Computed values

crystal  system  method  remark  quadrupole coupling C_Q of ⁷¹Ga [MHz]  field-gradient asymmetry η
amorphous indium-gallium oxide (1:2 In:Ga)  Ga atom (bonded to 4 O; 3.57 Å from the defect) at interstitial H (charge -1; as H on metal; nearest metals Ga at 1.5 Å, Ga at 2.5 Å, Ga at 3.0 Å, Ga at 3.1 Å and Ga at 3.3 Å)  r2SCAN meta-GGA  such values missed their lab check; a learned potential made the glass; usually not the lowest form at this charge  -15.8  0.17
amorphous 3:2:1 indium-gallium-zinc oxide  Ga atom (neighbours O at 1.82, 1.83, 1.90 and 1.97 Å; nearest metal Ga at 2.82 Å; 1.86 Å from the defect) at an O vacancy (charge +2; the missing O was bonded to 1 In and 2 Ga; nearest metals Ga at 1.9 Å, Ga at 2.1 Å, In at 2.1 Å, In at 3.3 Å and Ga at 3.5 Å)  HSE06 on r2SCAN geometries  such values missed their lab check; a learned potential made the glass; includes a lasting rearrangement of the glass  25.3  0.34
amorphous Ga2O3 (a-Ga2O3)  Ga atom (bonded to 4 O; to 5 O without the defect; 2.06 Å from the defect) at an O vacancy (charge 0; the missing O was bonded to 4 Ga; nearest metals Ga at 2.0 Å, Ga at 2.1 Å, Ga at 2.3 Å, Ga at 2.3 Å and Ga at 3.1 Å)  r2SCAN meta-GGA  such values missed their lab check; a learned potential made the glass; the sign means little, as η is near 1  -20.5  0.99
low-density non-crystalline InGaZnO4 (mass density 5.24 g/cm³)  Ga atom (neighbours O at 1.81, 1.81, 1.86 and 1.88 Å; nearest metal Zn at 2.79 Å; 2.4 Å from the defect) at interstitial H (charge +1; as a hydroxyl; nearest metals Ga at 2.4 Å, In at 2.6 Å, Zn at 2.7 Å, Ga at 2.9 Å and Zn at 3.4 Å)  HSE06 on r2SCAN geometries  such values missed their lab check; a learned potential made the glass  10.5  0.85